When ZnMgCd3SeTe4 (space group #21) is calculated with PET-OMat-S (machine-learned potential), the bulk modulus is 38 GPa. When Ba2SnTiO6 (space group P4/mmm) (at 6 GPa) is calculated with GGA-PBEsol, the theoretical smallest direct gap is 2.110 eV. We ran PBE+U on PbCo6Gd12 (space group #204) and found that its net magnetic moment is 4.5 μB/atom. We ran GGA-PBE on ordered Hf0.5Ti0.5S2 (space group #65) (ε_biax = +3% in the (001) plane) and found that its energy relative to the unstrained cell is 15.21 meV/atom and its mean in-plane stress, positive in tension is 3.826 GPa.